Simulation summary

At the r2SCAN meta-GGA level, Li2CdTiO4 in I-4 shows a cell volume per atom of 12.2 Å³ per atom.
According to HISS, Ba2AgCu in R3m (-3% biaxial strain in the (11-20) plane) has a cell volume per atom of 38.9 Å³ per atom.
According to EAM (force field), MoCu2 in P4/mmm (remark: doubtful: it relaxed to a cell whose proportions differ from the given one's by over 8%) has a cell volume per atom of 17.9 Å³ per atom.
At the DFT (PBEsol) level, Ca2AlNO2 in Cmc2_1 shows a cell volume per atom of 14.5 Å³ per atom.
According to HISS, Zr2VCr in R-3m (remark: doubtful) has a cell volume per atom of 19.8 Å³ per atom.
At the SG4 level, CaYAgS3 in C2/m shows a cell volume per atom of 21.1 Å³ per atom.
At the DFT (PBEsol) level, NiGaSb in R-3m shows a cell volume per atom of 17.6 Å³ per atom.
According to r2SCAN meta-GGA, MnInAl2 in I4/mmm (remark: doubtful) has a cell volume per atom of 17.1 Å³ per atom.